Crystal	Space group	Case	lab value	Functional	Remark	Result
tetragonal WSi2	I4/mmm	(001) surface, 7.9 Å film	-	DFT (PBE)	-	electronic DOS in a window of about ±0.2 eV centered on the Fermi energy 0.594 states/eV per atom
Ca₁₂SiGe₃O₄	Pmm2	-	-	DFT (PBEsol)	-	D_calc 3.208 g/cm^3; average nearest-neighbor distance 2.488 Å; unit cell dimension a 6.602 Å; lattice parameter b 9.347 Å; length of lattice vector c 6.633 Å; Si–neighbour distance averaged over the 12 closest atoms 3.310 Å
Ge₃Si₁₂P	P1	two dopants in close proximity	-	r2SCAN meta-GGA	-	unit cell dimension a 7.764 Å; lattice parameter b 7.734 Å; length of lattice vector c 12.71 Å; minimum distance between the two phosphorus atoms 2.278 Å
Y2TaNbO8	C2	P substituting for O (site 2 of 4), 12.5% P	-	r2SCAN meta-GGA	-	unit cell dimension a 7.035 Å; lattice parameter b 10.82 Å; length of lattice vector c 5.309 Å; mean distance between the dopant and the closest atom 1.980 Å; atomic volume change ΔΩ/Ω_0 6.431 %
In₂GaP₃	I4̄m2	substitutional cadmium on the gallium site, (001) biaxial strain ε_∥ = -1% (ordered-cell indexing), 1 of 5 sublattice sites	-	PW91	doubtful: it includes the strain energy of another functional's geometry	substitution energy E_sub 1.26 eV
ordered PdSe₀.₅Te₀.₅ (112̄0)	P6̄m2	4.1 Å thick	-	DFT (PBE)	-	vacuum work function 4.50 eV
ScSi₂TaO₈	I4̄m2	neutral scandium-on-tantalum antisite defect, calculated in a cell of 48 atoms	-	DFT (PBE)	-	average outward movement of the atoms coordinating the defect site 0.101 Å; largest displacement magnitude among host-lattice atoms 0.140 Å
TlIn	R3̄m	substitutional lead on the indium site, sublattice concentration 1/16	-	DFT (PBE)	-	unit cell dimension a 3.470 Å; length of lattice vector c 17.04 Å; average nearest-neighbor distance at the 12-coordinate dopant site 3.494 Å; atomic volume change ΔΩ/Ω_0 0.345 %
antimony selenide	Pnma	-	band gap = 1.2 eV (orthorhombic)	r2SCAN0	doubtful: the k-points may have missed a band edge, or a crossing of bands	theoretical band gap E_g 1.98 eV
ordered Sn₀.₃₇₅Si₀.₆₂₅	P3m1	substitutional boron on the silicon site (site 3 of 5), sublattice concentration 1/20	-	DFT (PBEsol)	-	electronic DOS in a window of about ±0.4 eV centered on the Fermi energy 0.100 states/eV per atom
Pt4SSe7	-	sheet	-	r2SCAN meta-GGA	doubtful	ionization potential 5.99 eV
ordered InP₀.₅As₀.₅ (1 1 0)	I4̄2d	6.3 Å thick	-	DFT (PBEsol)	-	theoretical band gap E_g 0.42 eV
tantalum carbide	P6₃mc	-	-	revTPSS	-	electronic DOS in a window of about ±0.4 eV centered on the Fermi energy 0.357 states/eV per atom
Mg₃Cd₃Se₄S₂	Cm	-	-	DFT (PBE)	-	E_f -0.96 eV per atom
Sn2GeSe6	P-31m	-	-	SevenNet-0+D3(BJ) (machine-learned potential)	-	bulk modulus B 22 GPa
Sn₂GeTe₅Se	-	freestanding sheet	-	DFT (PBE)	-	average nearest-neighbor distance 2.828 Å; thickness between the outermost atoms 3.647 Å; unit cell dimension a 3.915 Å; lattice parameter b 21.03 Å; Se–neighbour distance averaged over the 3 closest atoms 2.691 Å; Te–neighbour distance averaged over the 3 closest atoms 2.928 Å